With DFT-PBEsol, we obtain for an ordered substitutional alloy with Al occupying 1/16 of the W sites in W (Im-3m, cubic) (neutral W15Al cell of symmetry Pm-3m, in tension along [100], other stresses relaxed) a tensile stress (true) at 13.7% extension of 25.7 GPa, a tensile stress (true) at 15% extension of 25.6 GPa and a tensile stress (true) at 17.5% extension of 23.8 GPa.
Calculations on an ordered alloy with Be on 1 of 16 Ru sites in Ru (P63/mmc) (neutral Ru15Be cell of symmetry P-6m2, in tension along [0001], other stresses relaxed) with RPBE yield a tensile stress (true) at 1% extension of 4.36 GPa, a tensile stress (true) at 2.5% extension of 10.5 GPa, a tensile stress (true) at 5% extension of 19.5 GPa, a tensile stress (true) at 7.5% extension of 26.2 GPa, a tensile stress (true) at 10% extension of 29.5 GPa and a tensile stress (true) at 12.5% extension of 30.1 GPa.
With DFT-r2SCAN, we obtain for an ordered substitutional alloy with P occupying 1/16 of the Cu sites in Cu (Fm-3m, cubic) (neutral Cu15P cell of symmetry Im-3m, in tension along [110], other stresses relaxed) a tensile stress (true) at 10% extension of 4.00 GPa.
With DFT-PBEsol, we obtain for Ni3Si (Pm-3m) (L12 structure, in tension along [110], other stresses relaxed) a tensile stress (true) at 1% extension of 3.02 GPa and a tensile stress (true) at 2.5% extension of 6.81 GPa.